Calculated properties

V₂Co₃Pd (space group #5), on the lattice of V2Co3Ni by GGA-PBEsol => magnetic moment 0.20 μ_B/atom
NaMnAsO₄ (space group #82) by GGA-PBEsol => magnetic moment 0.71 μ_B/atom
MgV₂O₅ (space group #63), +1.2% uniaxial strain along [001] by r²SCAN => magnetic moment 0.25 μ_B/atom
Ta4Fe5Ge (space group P4/mmm) by GGA-PBEsol => magnetic moment 0.38 μ_B/atom
Fe (space group #225), +1.5% uniaxial strain along [111] by rMS-RPBEl (remark: doubtful) => magnetic moment 2.69 μ_B/atom [expt.: unstrained Fe (bcc, Im-3m): saturation moment per atom 2.2 μB]
Fe2Pt5Zn (space group I4/mmm), spins ferromagnetic by PBEsol+SOC => magnetic moment 0.83 μ_B/atom
RhSeSO₈ (space group #8), at 2 GPa by HSE06+D3(BJ) => magnetic moment 0.09 μ_B/atom
V2CrS4Se2 (space group P3m1) by HSE => magnetic moment 0.22 μ_B/atom